Task: estimate the ωB97M-V//ωB97X-D3(BJ) result for gaseous SbCl2(NCO) (name: dichloro(isocyanato)antimony).
Answer: change in the cation's energy on relaxing from the neutral's geometry -0.66 eV and change in the anion's energy on relaxing from the neutral's geometry -1.54 eV

Q: What does ωB97M-V//ωB97X-D3(BJ) give for gaseous Mo(CO)2(N2) (name: dicarbonyl(dinitrogen)molybdenum) (remark: a ground state's spin is unsure)?
A: The change in the cation's energy on relaxing from the neutral's geometry is -0.41 eV.

Task: estimate the ωB97M-V//ωB97X-D3(BJ) result for gaseous Sb4 (name: tetraantimony).
Answer: change in the cation's energy on relaxing from the neutral's geometry -0.38 eV

Q: What does ωB97M-V//ωB97X-D3(BJ) give for gaseous Se(OH)(OMe) (name: hydroxo(methoxo)selenium)?
A: The change in the cation's energy on relaxing from the neutral's geometry is -0.45 eV.

Task: estimate the ωB97M-V//ωB97X-D3(BJ) result for gaseous SbCl2I (name: dichloroiodoantimony).
Answer: change in the cation's energy on relaxing from the neutral's geometry -0.26 eV and change in the anion's energy on relaxing from the neutral's geometry -1.46 eV

Q: What does ωB97M-V//ωB97X-D3(BJ) give for gaseous GeF2Cl (name: chlorodifluorogermyl radical)?
A: The change in the cation's energy on relaxing from the neutral's geometry is -1.30 eV and the change in the anion's energy on relaxing from the neutral's geometry is -0.88 eV.

Q: What does ωB97M-V//ωB97X-D3(BJ) give for gaseous Si(SiMe3)F3 (name: trifluoro(trimethylsilyl)silane)?
A: The change in the cation's energy on relaxing from the neutral's geometry is -1.01 eV.

Q: What does ωB97M-V//ωB97X-D3(BJ) give for gaseous MoOI2 (name: diiodooxomolybdenum)?
A: The change in the cation's energy on relaxing from the neutral's geometry is -0.16 eV and the change in the anion's energy on relaxing from the neutral's geometry is -0.13 eV.

Task: estimate the ωB97M-V//ωB97X-D3(BJ) result for gaseous CoFCl (name: chlorofluorocobalt).
Answer: change in the cation's energy on relaxing from the neutral's geometry -0.20 eV and change in the anion's energy on relaxing from the neutral's geometry -0.05 eV

Task: estimate the ωB97M-V//ωB97X-D3(BJ) result for gaseous HfCl4(NHMe2) (name: tetrachloro(dimethylamine)hafnium).
Answer: change in the cation's energy on relaxing from the neutral's geometry (the cation is in loosely held pieces) -1.79 eV and change in the anion's energy on relaxing from the neutral's geometry -0.46 eV

Q: What does ωB97M-V//ωB97X-D3(BJ) give for gaseous ReO3F (name: fluorotrioxorhenium)?
A: The change in the cation's energy on relaxing from the neutral's geometry is -0.35 eV and the change in the anion's energy on relaxing from the neutral's geometry is -0.74 eV.

Task: estimate the ωB97M-V//ωB97X-D3(BJ) result for gaseous AuMe (name: methylgold).
Answer: change in the cation's energy on relaxing from the neutral's geometry -0.06 eV and change in the anion's energy on relaxing from the neutral's geometry -0.06 eV

Q: What does ωB97M-V//ωB97X-D3(BJ) give for gaseous ScH3 (name: scandium trihydride)?
A: The change in the cation's energy on relaxing from the neutral's geometry (the cation is rearranged) is -2.96 eV and the change in the anion's energy on relaxing from the neutral's geometry is -0.19 eV.

Task: estimate the ωB97M-V//ωB97X-D3(BJ) result for gaseous Hf(SiMe3)(OMe)3 (name: trimethoxo(trimethylsilyl)hafnium).
Answer: change in the cation's energy on relaxing from the neutral's geometry -0.72 eV

Q: What does ωB97M-V//ωB97X-D3(BJ) give for gaseous Zn(OiPr)2 (name: diisopropoxozinc)?
A: The change in the cation's energy on relaxing from the neutral's geometry is -0.38 eV.

Task: estimate the ωB97M-V//ωB97X-D3(BJ) result for gaseous Ti(SiH3)4 (name: tetrakis(silyl)titanium).
Answer: change in the cation's energy on relaxing from the neutral's geometry (the cation is rearranged) -4.06 eV and change in the anion's energy on relaxing from the neutral's geometry -0.37 eV

Task: estimate the ωB97M-V//ωB97X-D3(BJ) result for gaseous CH2FCF2 (name: 1,1,2-trifluoroethyl radical).
Answer: change in the cation's energy on relaxing from the neutral's geometry -1.52 eV and change in the anion's energy on relaxing from the neutral's geometry (the anion is in loosely held pieces) -1.78 eV

Task: estimate the ωB97M-V//ωB97X-D3(BJ) result for gaseous SOCl2 (name: thionyl chloride).
Answer: change in the cation's energy on relaxing from the neutral's geometry -0.38 eV and change in the anion's energy on relaxing from the neutral's geometry -1.93 eV

Q: What does ωB97M-V//ωB97X-D3(BJ) give for gaseous Sn(CH2tBu)Cl3 (name: trichloro(neopentyl)tin) (remark: the ion is at best metastable)?
A: The change in the cation's energy on relaxing from the neutral's geometry is -0.75 eV.

Task: estimate the ωB97M-V//ωB97X-D3(BJ) result for gaseous SiMeCl (name: chloro(methyl)silicon).
Answer: change in the cation's energy on relaxing from the neutral's geometry -0.40 eV and change in the anion's energy on relaxing from the neutral's geometry -0.18 eV

Q: What does ωB97M-V//ωB97X-D3(BJ) give for gaseous NO2 (name: nitrogen dioxide)?
A: The change in the cation's energy on relaxing from the neutral's geometry is -1.91 eV and the change in the anion's energy on relaxing from the neutral's geometry is -0.86 eV.

Q: What does ωB97M-V//ωB97X-D3(BJ) give for gaseous Nb(NtBu)(OH)2 (name: (tert-butylimido)dihydroxoniobium)?
A: The change in the cation's energy on relaxing from the neutral's geometry is -0.42 eV and the change in the anion's energy on relaxing from the neutral's geometry is -0.11 eV.

Q: What does ωB97M-V//ωB97X-D3(BJ) give for gaseous AlCp (name: (cyclopentadienyl)aluminium)?
A: The change in the cation's energy on relaxing from the neutral's geometry is -0.40 eV.

Q: What does ωB97M-V//ωB97X-D3(BJ) give for gaseous BMeCl2 (name: dichloro(methyl)borane)?
A: The change in the cation's energy on relaxing from the neutral's geometry is -0.57 eV.